Li6CuB4O10 (space group P-1, no. 2), 300 K by r2SCAN -> median group velocity of heat-carrying phonons along the direction of highest thermal conductivity 2.8 km s⁻¹, median lifetime of the phonons responsible for heat conduction along the easiest heat-flow direction 5.7 ps
BaNiP2O7 (space group P-1), at 600 K by r2SCAN+U -> median group velocity of heat-carrying phonons along the direction of lowest thermal conductivity 1.6 km s⁻¹, median phonon scattering time for heat-carrying modes in the direction of poorest heat conduction 4.3 ps
yttrium sesquichloride (space group C2/m, no. 12), 300 K by r2SCAN+rVV10 -> median group velocity of heat-carrying phonons along the direction of highest thermal conductivity 1.9 km s⁻¹, median lifetime of the phonons responsible for heat conduction along the easiest heat-flow direction 9.1 ps
CoPt3O8 (space group R-3m, no. 166), 600 K by r2SCAN+rVV10 -> median group velocity of heat-carrying phonons along the direction of lowest thermal conductivity 1.2 km s⁻¹, median phonon scattering time for heat-carrying modes in the direction of poorest heat conduction 32 ps
CdBe4Te5 (space group I-4m2, no. 119), 600 K by r2SCAN+rVV10 -> median group velocity of heat-carrying phonons along the direction of lowest thermal conductivity 1.9 km s⁻¹, median phonon scattering time for heat-carrying modes in the direction of poorest heat conduction 69 ps
HfS3 (space group P21/m), at 600 K by r2SCAN+rVV10 -> median group velocity of heat-carrying phonons along the direction of lowest thermal conductivity 1.5 km s⁻¹, median phonon scattering time for heat-carrying modes in the direction of poorest heat conduction 40 ps
CuPtPS2 (space group Cmc21, no. 36), 600 K by r2SCAN -> median group velocity of heat-carrying phonons along the direction of highest thermal conductivity 2.4 km s⁻¹, median lifetime of the phonons responsible for heat conduction along the easiest heat-flow direction 18 ps
Sr2CuO2Br2 (space group I4/mmm, no. 139), 300 K by r2SCAN+rVV10 -> median group velocity of heat-carrying phonons along the direction of lowest thermal conductivity 0.96 km s⁻¹, median phonon scattering time for heat-carrying modes in the direction of poorest heat conduction 6.8 ps
In3TeSe3 (space group R-3, no. 148), 300 K by r2SCAN+rVV10 -> median group velocity of heat-carrying phonons along the direction of lowest thermal conductivity 1.3 km s⁻¹, median phonon scattering time for heat-carrying modes in the direction of poorest heat conduction 51 ps
olivine magnesium manganese silicate, 300 K by r2SCAN+U -> median group velocity of heat-carrying phonons along the direction of highest thermal conductivity 2.9 km s⁻¹, median lifetime of the phonons responsible for heat conduction along the easiest heat-flow direction 5.8 ps
Nb3Se4 (space group P63/m, no. 176), 600 K by r2SCAN -> median group velocity of heat-carrying phonons along the direction of lowest thermal conductivity 1.9 km s⁻¹, median phonon scattering time for heat-carrying modes in the direction of poorest heat conduction 11 ps
lanthanum fluoride selenide (space group Pnma, no. 62), 300 K by r2SCAN+rVV10 -> median group velocity of heat-carrying phonons along the direction of lowest thermal conductivity 1.4 km s⁻¹, median phonon scattering time for heat-carrying modes in the direction of poorest heat conduction 15 ps